Formula  Symmetry  Case  Method  Remark  Result
Mg15Hf48AuN16  Fmm2, #42  -  r²SCAN  -  energy of formation -0.76 eV per atom
MoTeSe  Pnma  -  HSE06  -  calculated least direct gap 1.49 eV
Bi2Se3  C2/m, #12  hydrogen interstitial defect (H_i)  a hydrogen-like model (on r2SCAN+rVV10's band mass)  a hydrogen-like estimate  defect's deepest level, from the nearer band edge 0.00 eV; defect's donor level, below the conduction-band bottom 0.00 eV
SmTaO4  C2/c  -  r²SCAN  -  static permittivity that screens a point charge 17.8
Sr4LaO(BO3)3  Cm, #8  -  r²SCAN  without LO-TO splitting  top optical phonon 1317 cm⁻¹
Hf6Zr3N  Cmc21  -  r²SCAN  -  bulk modulus 117 GPa
GeSeS  I212121, #24  -  r2SCAN+rVV10  -  shear modulus 16 GPa; Young's modulus 39 GPa
TlHgCl3  Pnma, #62  -  HSE06+D3  -  net moment 0.00 μB per atom
Hg13Cd2  R-3m, #166  -  r²SCAN  -  density 11.60 g/cm³; cohesive energy 0.51 eV/atom; states at Fermi level 0.34 per eV per atom
TiNi3Al2  P-3m1  -  PBEsol  -  calculated band gap 0.00 eV
orthorhombic perovskite NdLuO3  -  -  G₀W₀@r2SCAN  4f levels left out  calculated band gap by G0W0 6.90 eV
ScTiNi2Sn2  R3m  -  r²SCAN  -  density 6.82 g/cm³; energy above competing phases 6 meV/atom; cohesive energy 4.70 eV/atom; states at Fermi level 0.55 per eV per atom